First-principles data

According to HSE06, S on O's site next to Zn on Ga's site in beta-Ga2O3 (C2/m) (charge 0, spin 1/2, on the Ga site with 4 O at a mean 1.84 Å and the O site with 3 Ga at a mean 1.91 Å, about Cs symmetry, nucleus: Ga with 5 O at 1.94 to 2.12 Å and 1 S at 2.32 Å, 2.32 Å from the atom with the most spin, mean of 2 alike) (remark: this charge is never the stable one; the sign means little, as η is near 1) has a nuclear quadrupole coupling constant (NQCC) of gallium-69 of -9.40 MHz and a η_Q of 0.98. At the HSE06 level, Fe on Ga's site next to interstitial Be in wurtzite GaN (P63mc) (charge +1, spin 2, about Cs symmetry, nucleus: Ga with 4 N at 1.92 to 1.96 Å, 3.23 Å from the atom with the most spin) shows a nuclear quadrupole coupling constant (NQCC) of gallium-69 of 5.19 MHz, a η_Q of 0.83, a Voronoi spin population of the atom of 0.009 electrons, a N_s↑ − N_s↓ in the atom's PAW sphere of 0.003 electrons, a N_p↑ − N_p↓ in the atom's PAW sphere of 0.004 electrons and a d-projected spin magnetization within the atom's PAW sphere of 0.003 electrons.